| formula | case | theory | remark | result |
|---|---|---|---|---|
| oxygen at a Σ5 coincidence-site-lattice symmetric tilt boundary in fcc Rh, (210) plane and [001] tilt axis | interstitial, 3.1 solute atoms/nm² | LAK + Landauer transport | the same calculation in r2SCAN missed its lab check on pure metals' clean boundaries; may not be converged | solute-induced increase in specific grain boundary resistance 0.123 fΩ m²; specific resistance 0.425 fΩ m²; mean reflection coefficient for electrons 50.2 %; specific Landauer conductance (per unit area) 1.181 ×10¹⁵ S/m² |
| Cl substituting for Co at the Σ9 (221)[1-10] symmetric tilt grain boundary in fluorite CoSi2 | 2.36 solute atoms per nm² | LAK + Landauer transport | the same calculation in r2SCAN missed its lab check on pure metals' clean boundaries; the solute changed the boundary's structure; may not be converged | solute-induced increase in specific grain boundary resistance 1.68 fΩ m²; specific resistance 3.73 fΩ m²; mean reflection coefficient for electrons 75.1 %; specific Landauer conductance (per unit area) 0.2010 ×10¹⁵ S/m² |
| fcc Cu asymmetric Σ75 grain boundary (3 -4 0)/(2 -11 10) (52.2°) with interstitial S | MLFF-screened site, rank 9 out of 62 counting from the most stable, areal solute concentration 1.04 atoms/nm² | LAK + Landauer transport | the same calculation in r2SCAN missed its lab check on pure metals' clean boundaries; the solute changed the boundary's structure | solute-induced increase in specific grain boundary resistance 0.154 fΩ m²; specific resistance 0.356 fΩ m²; mean reflection coefficient for electrons 29.3 %; specific Landauer conductance (per unit area) 0.8244 ×10¹⁵ S/m² |
| silicon at a Σ5 coincidence-site-lattice symmetric tilt boundary in fcc Ir, (310) plane and [001] tilt axis | interstitial, 1.07 solute atoms/nm² | LAK + Landauer transport | the same calculation in r2SCAN missed its lab check on pure metals' clean boundaries; may not be converged | solute-induced increase in specific grain boundary resistance -0.017 fΩ m²; specific resistance 0.803 fΩ m²; mean reflection coefficient for electrons 61.8 %; specific Landauer conductance (per unit area) 0.7695 ×10¹⁵ S/m² |
| aluminum occupying ruthenium sites at a Σ7 (321)/[-111] symmetrical tilt boundary in RuAl with the CsCl structure | areal solute density 1.0 atoms/nm² | PBEsol + Landauer transport | the same calculation in r2SCAN missed its lab check on pure metals' clean boundaries; may not be converged | solute-induced increase in specific grain boundary resistance 0.010 fΩ m²; specific resistance 1.07 fΩ m²; mean reflection coefficient for electrons 59.5 %; specific Landauer conductance (per unit area) 0.5539 ×10¹⁵ S/m² |
| O interstitial at the asymmetric Σ33 (-2 -13 5)/(-3 -3 2) grain boundary in bcc Mo (misorientation angle 33.6°) | MLFF-screened site, rank 86 out of 90 counting from the most stable, areal solute concentration 0.72 atoms/nm² | PBEsol + Landauer transport | the same calculation in r2SCAN missed its lab check on pure metals' clean boundaries | solute-induced increase in specific grain boundary resistance 0.098 fΩ m²; specific resistance 0.911 fΩ m²; average reflection probability R for electrons incident from the (-2 -13 5) grain 53.7 %; average reflection probability R for electrons incident from the (-3 -3 2) grain 53.0 %; specific Landauer conductance (per unit area) 0.5854 ×10¹⁵ S/m² |
| Co substituting for Al at the Σ3 (112)[1-10] symmetric tilt grain boundary in CsCl-type NiAl | 2.49 solute atoms per nm² | LDA + Landauer transport | the same calculation in r2SCAN missed its lab check on pure metals' clean boundaries; the functionals differ widely on the added resistance; what a magnetic solute adds depends strongly on the functional; may not be converged | solute-induced increase in specific grain boundary resistance 0.181 fΩ m²; specific resistance 0.454 fΩ m²; mean reflection coefficient for electrons 32.3 %; specific Landauer conductance (per unit area) 0.7115 ×10¹⁵ S/m² |
| P at the (10-13)[1-210] symmetric tilt grain boundary in hcp Ru | substituting for Ru, 4.5 solute atoms per nm² | LAK + Landauer transport | the same calculation in r2SCAN missed its lab check on pure metals' clean boundaries; may not be converged | solute-induced increase in specific grain boundary resistance 0.323 fΩ m²; specific resistance 0.642 fΩ m²; mean reflection coefficient for electrons 53.1 %; specific Landauer conductance (per unit area) 0.8281 ×10¹⁵ S/m² |
| S substituting for Sc at the Σ3 (112)[1-10] symmetric tilt grain boundary in L12 Al3Sc | areal solute density 1.22 atoms/nm² | LAK + Landauer transport | the same calculation in r2SCAN missed its lab check on pure metals' clean boundaries; may not be converged | solute-induced increase in specific grain boundary resistance 0.21 fΩ m²; specific resistance 1.99 fΩ m²; mean reflection coefficient for electrons 52.7 %; specific Landauer conductance (per unit area) 0.2654 ×10¹⁵ S/m² |
| Cl in place of Si at the (113) twin boundary in C54-phase TiSi2 | 2.79 nm⁻² solute, setting a < b < c | r²SCAN + Landauer transport | this method missed its lab check on pure metals' clean boundaries; may not be converged | solute-induced increase in specific grain boundary resistance 0.76 fΩ m²; specific resistance 2.43 fΩ m²; mean reflection coefficient for electrons 59.3 %; specific Landauer conductance (per unit area) 0.2443 ×10¹⁵ S/m² |
| interstitial C at the asymmetric 31° grain boundary (-5 -3 4)/(-3 2 1) in θ-CuAl2 | site ranked 86 of 95 from the most stable by a learned potential, 0.91 solute atoms per nm² | PBEsol + Landauer transport | the same calculation in r2SCAN missed its lab check on pure metals' clean boundaries | solute-induced increase in specific grain boundary resistance 0.088 fΩ m²; specific resistance 1.02 fΩ m²; average reflection probability R for electrons incident from the (-5 -3 4) grain 50.7 %; average reflection probability R for electrons incident from the (-3 2 1) grain 49.2 %; specific Landauer conductance (per unit area) 0.4901 ×10¹⁵ S/m² |